First-principles data

According to PBEsol on HSE06 geometries, Sn on Ga's site next to a vacancy of Ga in wurtzite GaN (P63mc) (charge -1, spin 1/2, about C1 symmetry, nucleus: Ga with 4 N at 1.92 to 1.96 Å, 1.92 Å from the atom with the most spin, the higher in isotropic coupling's size of 2 such) has a ⁶⁹Ga quadrupole coupling constant of 11.7 MHz and an atomic spin population (Voronoi partitioning) of -0.001 electrons.
At the DD-PBE0 on HSE06 geometries level, Zn_Ga in beta-Ga₂O₃ (C2/m) (charge 0, spin 1/2, on the Ga site with 4 O at a mean 1.84 Å, about Cs symmetry, nucleus: Ga with 6 O at 1.92 to 2.08 Å, 2.05 Å from the atom with the most spin, mean of 2 alike) shows a ⁶⁹Ga quadrupole coupling constant of 14.5 MHz and an atomic spin population (Voronoi partitioning) of -0.006 electrons.
According to PBEsol on HSE06 geometries, the (N_O–V_O) defect complex in InGaZnO₄ (P2/m) (Ga and Zn ordered in rows, charge 0, spin 1/2, on the O site with 2 Ga and 2 Zn at a mean 1.99 Å and the O site with 2 Ga and 2 Zn at a mean 2.03 Å, about C1 symmetry, nucleus: Ga with 4 O at 1.90 to 2.07 Å, with the most spin) (remark: this charge is never the stable one) has a ⁶⁹Ga quadrupole coupling constant of 32.4 MHz and an atomic spin population (Voronoi partitioning) of 0.237 electrons.